Calculated properties

Q: What does DFT (r2SCAN) give for Be2Cu4Sn2PS7 (Ima2) (middle pair) (remark: doubtful)?
A: The pair interaction energy (negative = attractive) is -0.163 eV.

Task: estimate the hybrid DFT (HSE06) result for the (010) surface of Cs2PdSb2 (Cmcm) (22.6 Å film).
Answer: calculated bandgap energy 1.28 eV

Q: What does DFT (PBEsol) give for a neutral vacancy on the In sublattice (VIn) in tetragonal ordered Hf0.5Ti0.5In0.5Al0.5 (P4mm) (32-atom cell, from the pure elements)?
A: The formation enthalpy is 2.21 eV.

Task: estimate the hybrid DFT (HSE06) result for CaFe2Si2 (I4/mmm).
Answer: density of states within about 0.2 eV of the Fermi energy 0.431 states/eV per atom, spin polarisation near the Fermi level -9.55 % and maximum local spin moment 2.787 μB

Q: What does DFT (r2SCAN) give for a (110) slab of tetragonal PtSe (P42/m) (11.9 Å film)?
A: The E_vac − E_F is 4.83 eV.

Task: estimate the hybrid DFT (HSE06) result for a neutral vacancy on the In sublattice (VIn) (next to 6 As) in rhombohedral ordered InP0.25As0.75 (R-3m) (32-atom cell, from the pure elements) (remark: doubtful: it includes the strain energy of another functional's geometry).
Answer: formation enthalpy 2.10 eV

Q: What does HISS give for Pt substituting for Pd in Y2RhPd (P4/mmm) (1 in 8)?
A: The density of states within about 0.4 eV of the Fermi energy is 0.436 states/eV per atom.

Task: estimate the DFT (r2SCAN) result for a neutral vacancy on the Ge sublattice (VGe) (site 8 of 9) in rhombohedral ordered Sn0.0625Ge0.5625Si0.375 (R3m) (48-atom cell).
Answer: mean outward displacement of first-shell atoms from the defect site -0.309 Å and maximum atomic displacement in the host lattice 0.367 Å

Task: estimate the hybrid DFT (HSE06) result for the (100) surface of TlFeS2 (C2/m) (5.0 Å film).
Answer: E_vac − E_F 4.69 eV

Task: estimate the vdW-DF-cx result for orthorhombic Hf3N2O3 (Cmc21).
Answer: calculated largest gap near E_F 3.244 eV and calculated E_LUMO − E_HOMO 3.244 eV

Task: estimate the DFT (r2SCAN) result for cubic CrCo3 (Pm-3m).
Answer: density of states within about 0.4 eV of the Fermi energy 1.133 states/eV per atom and spin polarisation near the Fermi level -12.63 %

Task: estimate the hybrid DFT (HSE06) result for SnGeO4 (I41md).
Answer: calculated minimum direct energy gap 3.150 eV

Q: What does GAM give for vanadium replacing W (next to 4 Ag, 4 Al and 4 Cu) in tetragonal W2Ag2CuAl3 (P4mm) (1 in 8)?
A: The density of states within about 0.4 eV of the Fermi energy is 0.619 states/eV per atom, the spin polarisation near the Fermi level is 1.54 %, the total spin magnetic moment of the cell is 2.578 μB and the maximum local spin moment is 2.245 μB.

Q: What does DFT (PBEsol) give for a (10-10) slab of trigonal TiTa2Mo6 (P-31m) (13.3 Å film)?
A: The calculated bandgap energy is 0.00 eV.

Q: What does DFT (PBEsol) give for monoclinic ordered In0.5Ga0.5Al4N2P3 (Cm)?
A: The volume per atom is 16.7 A^3/atom.

Q: What does WC give for Au replacing Co (AuCo) in tetragonal TaCoCuAl (P4mm) (1 in 8)?
A: The density of states within about 0.4 eV of the Fermi energy is 0.651 states/eV per atom.